Simulation summary

Calculations on Br1 Cl2 V1 [P$\bar{1}$] with HSE06 yield a computed energy gap of 2.82 eV.

Calculations on Br1 Cl5 In3 [Cmmm] with r²SCAN+rVV10 yield an energy above the convex hull of 77 meV atom⁻¹, a crystal binding energy relative to isolated atoms of 2.95 eV per atom and a crystal density of 3.59 g/cm^3.

With r²SCAN, we obtain for orthorhombic holmium orthoferrite an antiferromagnetic ordering temperature in the absence of 4f moments of 612 K, a MFA critical temperature neglecting the 4f magnetic moments of 832 K, a paramagnetic Curie temperature θ$_{p}$ with 4f moments omitted of -778 K, a magnon energy bandwidth of 96 meV and a maximum magnon velocity of 33 km/s.

Calculations on intermetallic Ag$_{4}$AuZn [Amm2] with r²SCAN yield a V$_{zz}$ at the Zn nucleus of 0.84 ×10²¹ V/m², a zinc electric field gradient (EFG) asymmetry parameter of 0.73, a magnitude of C$_{Q}$(Zn) of 2.49 MHz and a highest ν$_{NQR}$(Zn) of 0.690 MHz.